the aqueous reaction H3PO4 + Ge(OH)(SiH3)3 → H2O + P(O)(OH)2(OGe(SiH3)3), undissociated molecules at 1 mol/L in pure water, no explicit solvent by DLPNO-CCSD(T)/CBS//B3LYP-D4 plus ωB97M-V/SMD solvation (remark: checked against only a few measurements) => reaction free energy at 25 °C -17.7 kJ mol⁻¹
the aqueous reaction H3PO4 + Y(OH)2(OYF2(H2O))(H2O) → YF2(OP(O)(OH)2)(H2O) + Y(OH)3(H2O), undissociated molecules at 1 mol/L in pure water, no explicit solvent by PBE0-D3(BJ)/SMD//B3LYP-D4 (remark: checked against only a few measurements) => reaction free energy at 25 °C -20.7 kJ mol⁻¹
H2O + Sn(OH)3(NHSnF3) → Sn(OH)3(NH2) + SnF3(OH) (in water), undissociated molecules at 1 mol/L in pure water, no explicit solvent by ωB97M-V/SMD//B3LYP-D4 (remark: checked against only a few measurements) => reaction free energy at 25 °C -7.0 kJ mol⁻¹, electronic reaction energy 14.8 kJ mol⁻¹
NH2OH + Ge(OH)3(SiH3) → Ge(OH)3(ONH2) + SiH4 (in water), undissociated molecules at 1 mol/L in pure water, no explicit solvent by ωB97M-V/C-PCM//B3LYP-D4 (remark: checked against only a few measurements) => reaction free energy at 25 °C -21.6 kJ mol⁻¹
aqueous reaction Si(OH)3(N(CH3)(SiH3)) + H3PO4 → SiH3(NHCH3) + Si(OH)3(OP(O)(OH)2), undissociated molecules at 1 mol/L in pure water, no explicit solvent by PBE0-D3(BJ)/SMD//B3LYP-D4 (remark: checked against only a few measurements) => reaction free energy at 25 °C -36.3 kJ mol⁻¹
reaction CH3COOH + Si(OH)3(OSiF3) → SiF3(OC(O)(CH3)) + Si(OH)4 in aqueous solution, undissociated molecules at 1 mol/L in pure water, no explicit solvent by ωB97M-V/C-PCM//B3LYP-D4 (remark: checked against only a few measurements) => reaction free energy at 25 °C 40.5 kJ mol⁻¹
reaction between H2O2 and Al(OH)2(NHAlF2(H2O))(H2O) in water yielding AlF2(OOH)(H2O) and Al(OH)2(NH2)(H2O), undissociated molecules at 1 mol/L in pure water, no explicit solvent by r2SCAN-D4/SMD//B3LYP-D4 (remark: checked against only a few measurements) => reaction free energy at 25 °C -10.2 kJ mol⁻¹
H2O2 + AlCl2(NH2)(H2O) → AlCl2(ONH2)(H2O) + H2O (in water), undissociated molecules at 1 mol/L in pure water, no explicit solvent by PBE0-D3(BJ)/SMD//B3LYP-D4 (remark: checked against only a few measurements) => reaction free energy at 25 °C -93.2 kJ mol⁻¹
reaction between HCl and Al(OH)2(NHAlF(OH)(H2O))(H2O) in water yielding Al(OH)2(NH2)(H2O) and AlFCl(OH)(H2O), undissociated molecules at 1 mol/L in pure water, no explicit solvent by ωB97M-V/SMD//B3LYP-D4 (remark: checked against only a few measurements) => reaction free energy at 25 °C -68.1 kJ mol⁻¹, electronic reaction energy -59.8 kJ mol⁻¹
reaction H3PO4 + Si(OH)2(OSiH3)(CH2CH2CF3) → Si(OH)2(CH2CH2CF3)(OP(O)(OH)2) + SiH3(OH) in aqueous solution, undissociated molecules at 1 mol/L in pure water, no explicit solvent by LC-ωPBE-D3(BJ)/SMD//B3LYP-D4 (remark: checked against only a few measurements) => reaction free energy at 25 °C 10.5 kJ mol⁻¹
H2O2 + SnF3(OSi(OH)3) → SnF3(OOH) + Si(OH)4 (in water), undissociated molecules at 1 mol/L in pure water, no explicit solvent by DLPNO-CCSD(T)/CBS//B3LYP-D4 plus ωB97M-V/SMD solvation (remark: checked against only a few measurements) => reaction free energy at 25 °C 23.9 kJ mol⁻¹
HCl + GeF3(NH2) → NH3 + GeF3Cl (in water), undissociated molecules at 1 mol/L in pure water, no explicit solvent by PBE0-D3(BJ)/SMD//B3LYP-D4 (remark: checked against only a few measurements) => reaction free energy at 25 °C -14.4 kJ mol⁻¹
the aqueous reaction SiF2(NH2)(NHSiH3) + H2O2 → SiH3(NH2) + SiF2(NH2)(OOH), undissociated molecules at 1 mol/L in pure water, no explicit solvent by PBE0-D3(BJ)/SMD//B3LYP-D4 (remark: checked against only a few measurements) => reaction free energy at 25 °C 1.0 kJ mol⁻¹
the aqueous reaction H3PO4 + SiH2(OH)(GeH3) → H2O + P(O)(OH)2(OSiH2GeH3), undissociated molecules at 1 mol/L in pure water, no explicit solvent by ωB97M-V/C-PCM//B3LYP-D4 (remark: checked against only a few measurements) => reaction free energy at 25 °C 6.5 kJ mol⁻¹
HF + Si(OH)3(Ge(SiH3)3) → SiF(OH)3 + GeH(SiH3)3 (in water), undissociated molecules at 1 mol/L in pure water, no explicit solvent by LC-ωPBE-D3(BJ)/SMD//B3LYP-D4 (remark: checked against only a few measurements; the continuum hydrates HF too weakly) => reaction free energy at 25 °C -120.8 kJ mol⁻¹
HCl + Ge(GeH3)3(OGeH3) → GeCl(GeH3)3 + GeH3(OH) (in water), undissociated molecules at 1 mol/L in pure water, no explicit solvent by PBE0-D3(BJ)/SMD//B3LYP-D4 (remark: checked against only a few measurements) => reaction free energy at 25 °C -69.2 kJ mol⁻¹
SiHF2(SiH3) + HOCl → HCl + SiHF2(OSiH3) (in water), undissociated molecules at 1 mol/L in pure water, no explicit solvent by PBE0-D3(BJ)/SMD//B3LYP-D4 (remark: checked against only a few measurements) => reaction free energy at 25 °C -443.2 kJ mol⁻¹
the aqueous reaction H2O2 + Sc(OH)2(OScF(OH)(H2O))(H2O) → ScF(OH)(OOH)(H2O) + Sc(OH)3(H2O), undissociated molecules at 1 mol/L in pure water, no explicit solvent by PBE0-D3(BJ)/SMD//B3LYP-D4 (remark: checked against only a few measurements) => reaction free energy at 25 °C 28.8 kJ mol⁻¹
S(O)2(OH)(OOH) + SiF(OH)2(CH2SiH3) → H2SO4 + SiF(OH)2(OCH2SiH3) (in water), undissociated molecules at 1 mol/L in pure water, no explicit solvent by ωB97M-V/SMD//B3LYP-D4 (remark: checked against only a few measurements) => reaction free energy at 25 °C -321.3 kJ mol⁻¹, electronic reaction energy -328.7 kJ mol⁻¹
H2O2 + Si(OH)3(OGa(OH)2(H2O)) → Ga(OH)2(OOH)(H2O) + Si(OH)4 (in water), undissociated molecules at 1 mol/L in pure water, no explicit solvent by ωB97M-V/SMD//B3LYP-D4 (remark: checked against only a few measurements) => reaction free energy at 25 °C 21.2 kJ mol⁻¹, electronic reaction energy 34.9 kJ mol⁻¹
reaction between HF and Al(OH)2(NHAlCl2(H2O))(H2O) in water yielding Al(OH)2(NH2)(H2O) and AlFCl2(H2O), undissociated molecules at 1 mol/L in pure water, no explicit solvent by ωB97M-V/SMD//B3LYP-D4 (remark: checked against only a few measurements; the continuum hydrates HF too weakly) => reaction free energy at 25 °C -78.8 kJ mol⁻¹, electronic reaction energy -64.0 kJ mol⁻¹
reaction H3PO4 + SiF3(OGa(OH)2(H2O)) → SiF3(OP(O)(OH)2) + Ga(OH)3(H2O) in aqueous solution, undissociated molecules at 1 mol/L in pure water, no explicit solvent by LC-ωPBE-D3(BJ)/SMD//B3LYP-D4 (remark: checked against only a few measurements) => reaction free energy at 25 °C 45.9 kJ mol⁻¹
S(O)2(OH)(OOH) + GeH(OH)(GeH3)2 → H2SO4 + GeH(OH)(GeH3)(OGeH3) (in water), undissociated molecules at 1 mol/L in pure water, no explicit solvent by ωB97M-V/SMD//B3LYP-D4 (remark: checked against only a few measurements) => reaction free energy at 25 °C -389.9 kJ mol⁻¹, electronic reaction energy -394.9 kJ mol⁻¹
reaction between H2O2 and Sc(OH)2(OScCl2(H2O))(H2O) in water yielding ScCl2(OOH)(H2O) and Sc(OH)3(H2O), undissociated molecules at 1 mol/L in pure water, no explicit solvent by r2SCAN-D4/SMD//B3LYP-D4 (remark: checked against only a few measurements) => reaction free energy at 25 °C 16.9 kJ mol⁻¹